crystal & space group & system & theory & remark & result \\
\hline
tetragonal Ca₂MnFeSn₂ & P4̄m2 & - & r2SCAN meta-GGA & the magnetic order is undecided & net spin moment 0.00 μ_B/atom \\
BaCu2Si2 & P4/nmm & - & r2SCAN meta-GGA & - & mean atomic volume 19.4 Å3/atom \\
orthorhombic K₂NiSb₂ & Cmcm & - & r2SCAN meta-GGA & - & formation enthalpy -0.33 eV atom⁻¹ \\
Ag2BaSnTe4 & I222 & - & r2SCAN meta-GGA & - & ρ_calc 5.87 g/cm³; cohesive energy 3.17 eV atom⁻¹; DOS(EF) 0.02 per eV per atom \\
trigonal TiV₄O₆ & P3̄1m & - & r²SCAN+U & - & calculated E_gap 1.03 eV \\
monoclinic Ca₂CrOsO₆ & P2₁/c & - & r²SCAN+U & - & largest atom-resolved magnetic moment 2.30 μ_B; magnetization 0.00 T; energy of the lowest non-ferromagnetic order relative to the ferromagnetic state -144 meV per magnetic atom \\
tetragonal Mn₅PtSn₂ & P4/mmm & - & r2SCAN meta-GGA & - & formation enthalpy -0.24 eV atom⁻¹ \\
tetragonal Cr₃P & I4̄ & non-spin-polarized & DFT (PBE) & - & compression modulus 241 GPa \\
tetragonal MnGa₃As₄ & I4̄2m & - & DFT (PBE) & - & largest atom-resolved magnetic moment 3.56 μ_B; magnetization 0.25 T; magnitude of the spin polarisation of the Fermi-level density of states 100 %; energy of the lowest non-ferromagnetic order relative to the ferromagnetic state 44 meV per magnetic atom \\
orthorhombic YTh₂SiN₅ & Ccce & - & r2SCAN meta-GGA & - & ρ_calc 8.87 g/cm³; decomposition energy ΔEd (compound minus competing phases) -24 meV atom⁻¹; cohesive energy 6.72 eV atom⁻¹ \\
WMnFeB2 & Cmmm & - & r2SCAN meta-GGA & - & mean atomic volume 9.9 Å3/atom \\
rhombohedral Na₂BiRuO₆ & R3̄ & - & r2SCAN meta-GGA & - & ρ_calc 5.67 g/cm³; cohesive energy 4.10 eV atom⁻¹ \\